DFT results

Q: What does r2SCAN+rVV10 give for Si–Mg–Y–O–N glass (23.4 at.% Si, 13.3 at.% Mg, 3.6 at.% Y, 47.7 at.% O and 11.9 at.% N) (remark: a learned potential made the glass)?
A: The density ρ is 3.048 g/cc, the elastic modulus is 108 GPa, the mean coordination of the cations is 4.51, the average distance between bonded atoms is 1.890 Å and the formation energy per atom is -2.67 eV atom⁻¹.

Q: What does r2SCAN give for amorphous Co65B24Nb6Al5 (remark: a learned potential made the glass)?
A: The density ρ is 7.913 g/cc, the ⟨CN⟩ is 12.1, the average distance between bonded atoms is 2.422 Å and the formation energy per atom is -0.0542 eV atom⁻¹.

Q: What does r2SCAN+rVV10 give for Bi₁₈.₆Zr₁₇.₉O₆₃.₆ glass (remark: a learned potential made the glass)?
A: The density ρ is 7.107 g/cc, the elastic modulus is 78.8 GPa, the mean coordination of the cations is 5.81, the average distance between bonded atoms is 2.208 Å and the formation energy per atom is -2.55 eV atom⁻¹.

Q: What does r2SCAN+rVV10 give for amorphous Ge33Se50Te17 (remark: a learned potential made the glass)?
A: The density ρ is 4.508 g/cc, the elastic modulus is 18.1 GPa, the ⟨CN⟩ is 2.64, the average distance between bonded atoms is 2.446 Å and the formation energy per atom is -0.138 eV atom⁻¹.

Q: What does r2SCAN+rVV10 give for amorphous As17Ge15Sb5Te63 (remark: a learned potential made the glass)?
A: The density ρ is 5.420 g/cc, the elastic modulus is 21.7 GPa, the ⟨CN⟩ is 2.60, the average distance between bonded atoms is 2.680 Å and the formation energy per atom is 0.0671 eV atom⁻¹.

Q: What does r2SCAN give for non-crystalline ZrNiSi (atomic ratio Zr:Ni:Si = 73:7:20) (remark: a learned potential made the glass)?
A: The density ρ is 6.226 g/cc, the ⟨CN⟩ is 12.1, the average distance between bonded atoms is 3.079 Å and the formation energy per atom is -0.357 eV atom⁻¹.

Task: estimate the r2SCAN+rVV10 result for Zn₁₆.₄In₁₃.₆Sn₇Zr₄.₁O₅₈.₉ glass (remark: a learned potential made the glass).
Answer: density ρ 6.242 g/cc, elastic modulus 110 GPa, mean coordination of the cations 5.21, average distance between bonded atoms 2.087 Å and formation energy per atom -1.93 eV atom⁻¹

Q: What does r2SCAN give for amorphous Fe71B14Ta9Cr6 (remark: a learned potential made the glass)?
A: The density ρ is 8.701 g/cc, the ⟨CN⟩ is 12.4, the average distance between bonded atoms is 2.552 Å and the formation energy per atom is 0.0903 eV atom⁻¹.

Task: estimate the r2SCAN+rVV10 result for La₁₅.₆Al₁₃.₄Hf₉.₂O₆₁.₈ glass (remark: a learned potential made the glass).
Answer: density ρ 6.127 g/cc, elastic modulus 108 GPa, mean coordination of the cations 5.92, average distance between bonded atoms 2.217 Å and formation energy per atom -3.59 eV atom⁻¹

Task: estimate the r2SCAN+rVV10 result for Ge₂₇.₈Ba₈.₃O₆₃.₉ glass (remark: a learned potential made the glass).
Answer: density ρ 4.550 g/cc, elastic modulus 56.2 GPa, mean coordination of the cations 5.15, average distance between bonded atoms 2.155 Å and formation energy per atom -2.06 eV atom⁻¹

Task: estimate the r2SCAN+rVV10 result for Hf–La–Zr–O–N glass (20.9 at.% Hf, 15 at.% La, 3.6 at.% Zr, 38.7 at.% O and 21.8 at.% N) (remark: a learned potential made the glass).
Answer: density ρ 7.921 g/cc, elastic modulus 115 GPa, mean coordination of the cations 5.99, average distance between bonded atoms 2.277 Å and formation energy per atom -2.97 eV atom⁻¹

Task: estimate the r2SCAN+rVV10 result for Ti₁₅.₉Pb₁₃Hf₄.₄Nb₃.₇O₆₃ glass (remark: a learned potential made the glass).
Answer: density ρ 6.432 g/cc, elastic modulus 66.3 GPa, mean coordination of the cations 5.67, average distance between bonded atoms 2.174 Å and formation energy per atom -2.79 eV atom⁻¹

Task: estimate the r2SCAN+rVV10 result for Ge₂₁.₅Zr₇.₁Ti₃Bi₂O₆₆.₃ glass (remark: a learned potential made the glass).
Answer: density ρ 4.473 g/cc, elastic modulus 65.2 GPa, mean coordination of the cations 4.66, average distance between bonded atoms 1.902 Å and formation energy per atom -2.24 eV atom⁻¹

Q: What does r2SCAN+rVV10 give for In₂₅.₃Mg₉.₃Zn₄.₆Sn₃O₅₇.₈ glass (remark: a learned potential made the glass)?
A: The density ρ is 6.105 g/cc, the elastic modulus is 112 GPa, the mean coordination of the cations is 5.26, the average distance between bonded atoms is 2.114 Å and the formation energy per atom is -1.95 eV atom⁻¹.

Task: estimate the r2SCAN+rVV10 result for Zr₂₈.₈Sc₅.₅O₆₅.₈ glass (remark: a learned potential made the glass).
Answer: density ρ 5.315 g/cc, elastic modulus 136 GPa, mean coordination of the cations 6.44, average distance between bonded atoms 2.130 Å and formation energy per atom -3.68 eV atom⁻¹

Q: What does r2SCAN+rVV10 give for Si–Mg–O–N glass (24 at.% Si, 21.3 at.% Mg, 25.7 at.% O and 29 at.% N) (remark: a learned potential made the glass)?
A: The density ρ is 2.923 g/cc, the elastic modulus is 154 GPa, the mean coordination of the cations is 4.30, the average distance between bonded atoms is 1.896 Å and the formation energy per atom is -1.96 eV atom⁻¹.